DFT results

compound	symmetry	case	theory	surface energy [J/m²]
SrAlSiH	P3m1, trigonal	(112̄0) face, thickness t = 4.2 Å	HSE	0.9